Computed values

Formula	Space group	Functional	Average volume per atom [Å3/atom]
Cs2Na2TeSe	P4mm	r²SCAN	37.1